Crystal & Symmetry & Functional & Photon energy hν at the 1 per micron onset of direct absorption [eV] & Calculated energy difference ΔE (absorption onset minus band gap) [eV] & Photon energy hν at the 10 per micron onset of direct absorption [eV] & α_direct at λ = 589 nm [per μm] & Limiting efficiency of a 0.5-micrometre-thick solar cell based on the direct absorption spectrum [%] \\
\hline
orthorhombic BiZn2O2(PO4) & Pnma & r²SCAN shifted to the HSE06 gap & 4.71 & 0.16 & 5.93 & 0.00 & 0.0 \\
trigonal Ba2(CN2)F2 & P-3m1 & r²SCAN shifted to the HSE06 gap & 5.51 & 0.82 & 5.64 & 0.00 & 0.0 \\